Simulation summary

Calculations on the (111) facet of cubic Co5PtS8 (cobalt platinum sulfide) (space group F-43m) (Pt termination above 3 S) with r²SCAN yield a work function Φ of 5.60 eV.
With r²SCAN, we obtain for the (10-12) facet of hexagonal Y-Au-Ga compound YAu2Ga (space group P63/mmc) (half a layer of Au termination above YAu) a work function Φ of 3.89 eV.
With r²SCAN, we obtain for the (101) facet of tetragonal SrRhGeN (space group P4/nmm) (Sr termination above Rh) a work function Φ of 2.80 eV.
Calculations on the (021) facet of orthorhombic YSc4O (yttrium scandium oxide) (space group Cmcm) (Sc termination above Sc and ScO) with r²SCAN yield a work function Φ of 3.19 eV.
Calculations on the (131) surface of Ge5Se6 (space group C2/m) (ending in Ge2Se3 (out of Ge5Se6) over Ge5Se6) with r²SCAN yield a work function Φ of 4.64 eV.
Calculations on the (001) facet of orthorhombic Nd-Ni-In compound NdNi2In (space group Pmma) (In termination above Nd) with r²SCAN yield a work function Φ of 3.76 eV.
Calculations on the (201) facet of tetragonal Ta3Si2 (tantalum silicide) (space group P4/mbm) (Si termination above Ta) with r²SCAN yield a work function Φ of 4.50 eV.
With r²SCAN, we obtain for the (010) facet of triclinic CdSnGeAsP (space group P1) (Cd termination above As) a work function Φ of 4.11 eV.
With r²SCAN, we obtain for the (100) facet of orthorhombic La-Rh-Al compound La2Rh3Al9 (space group Cmcm) (LaRhAl2 termination above Al) a work function Φ of 3.58 eV.
With r²SCAN, we obtain for the (001) facet of D023-ZrGa3 (space group I4/mmm) (Ga termination above Zr) a work function Φ of 3.92 eV.
Calculations on the (101) facet of orthorhombic La-Ni-In compound LaNi2In (space group Pmma) (Ni termination above In) with r²SCAN yield a work function Φ of 4.19 eV.
With r²SCAN, we obtain for the (11-20) facet of hexagonal Li-Pt compound Li2Pt (space group P6/mmm) (Li2Pt termination above Li2Pt) a work function Φ of 3.46 eV.
Calculations on the (001) facet of tetragonal Sc4CSb2 (space group I4/mmm) (Sc termination above Sb) with r²SCAN yield a work function Φ of 2.99 eV.
With r²SCAN, we obtain for the (100) facet of orthorhombic Y-Au-Al compound YAuAl (space group Pnma) (Y termination above Al) a work function Φ of 2.61 eV.
Calculations on the (0001) facet of trigonal Pt-Cu-Ag compound Pt3CuAg2 (space group P-3m1) (Pt termination above Cu) with r²SCAN yield a work function Φ of 5.72 eV.
Calculations on the (0001) surface of VGe2 (space group P6222) (ending in VGe2 over VGe2) with r²SCAN yield a work function Φ of 4.31 eV.
Calculations on the (001) facet of tetragonal Ca2MgIr4Ge3 (calcium magnesium iridium germanide) (space group P-4m2) (Ge termination above 2 Ir) with r²SCAN yield a work function Φ of 5.07 eV.
With r²SCAN, we obtain for the (10-10) facet of Hf2TlC MAX phase (Tl (out of Hf2Tl) termination above 2 Hf (out of Hf2Tl) and 2 C) a work function Φ of 3.81 eV.
Calculations on the (100) facet of orthorhombic ZrCoSi (zirconium cobalt silicide) (space group Pnma) (Co termination above Si) with r²SCAN yield a work function Φ of 4.84 eV.
With r²SCAN, we obtain for the (111) facet of cubic PtSbSe (space group P213) (3 Se termination above 3 Sb) a work function Φ of 5.41 eV.
Calculations on the (100) surface of Y2Pd (space group Pnma) (ending in half a plane of Y over Y and Pd) with r²SCAN yield a work function Φ of 2.75 eV.
With r2SCAN+rVV10, we obtain for the (103) facet of tetragonal HoZrSb (holmium zirconium antimonide) (space group I4/mmm) (Sb termination above Ho) a work function Φ of 3.98 eV.
Calculations on the (100) surface of Ti4SiN2 (space group Cmcm) (ending in Ti4SiN2 over Ti4SiN2) with r²SCAN yield a work function Φ of 3.39 eV.
With r²SCAN, we obtain for the (101) facet of tetragonal Sc5Si2Te (space group I4/mcm) (Sc termination above Sc and Si) a work function Φ of 2.96 eV.
Calculations on the (001) facet of orthorhombic LaNi4Si (lanthanum nickel silicide) (space group Cmmm) (LaNi2 termination above Ni2Si) with r²SCAN yield a work function Φ of 3.25 eV.
Calculations on the (101) facet of tetragonal gallium(III) selenide (space group I41md) (half a layer of Ga termination above 3 Se) with r2SCAN+rVV10 yield a work function Φ of 4.76 eV.
Calculations on the (10-11) facet of rhombohedral Y6AsO12 (space group R-3) (O termination above As) with r²SCAN yield a work function Φ of 6.76 eV.
Calculations on the (11-20) facet of hexagonal Fe6Ge2Si (space group P-62m) (Fe termination above 2 Fe) with r²SCAN yield a work function Φ of 4.27 eV.
With r²SCAN, we obtain for the (100) surface of AgCu3V4O12 (space group Im-3) (ending in half a plane of V over 4 O) a work function Φ of 5.84 eV.
With r²SCAN, we obtain for the (010) facet of orthorhombic Zr-Rh-Zn compound ZrRhZn (space group Cmcm) (2 Zn termination above Rh) a work function Φ of 4.17 eV.
With r²SCAN, we obtain for the (110) facet of cubic Ta-Ni-Pd compound TaNi4Pd (space group F-43m) (2 Ni termination above TaNi2Pd) a work function Φ of 4.31 eV.
Calculations on the (101) surface of ScTiCu4Ga2 (space group P4/mmm) (ending in Cu over Cu and 2 Ga) with r²SCAN yield a work function Φ of 3.91 eV.